First-principles data

C on Si's site next to Mg on Si's site in 4H-SiC (space group P63mc) (on the hexagonal site of Si and the quasi-cubic site of Si, net spin 3 μB at charge +1 and 2 μB at charge 0) was studied in HSE06 + one-dimensional multiphonon theory (remark: the spin is unsure; the carrier changes its orbital on the way; such values missed their lab check badly, and real capture can be far faster), where its σp (direct multiphonon, 300 K, q = 0) equals 3.2e-15 cm², its σp (direct multiphonon, 150 K, q = 0) equals 4.6e-15 cm², its σp (direct multiphonon, 450 K, q = 0) equals 2.4e-15 cm², its direct multiphonon rate coefficient for hole capture at T = 300 K into the defect with initial charge q = 0 equals 2.9e-08 cm³/s and its Ea(σp) near 300 K, q = 0 before capture equals -0.02 eV.